Calculated properties

## monoclinic GaAl3PAs3 (space group Cm, No. 8), -1.5% biaxial strain in (010), no Poisson relaxation
DFT (PBEsol) results
E_strained − E_unstrained: 5.831 meV per atom
mean biaxial stress (tension positive): -2.895 GPa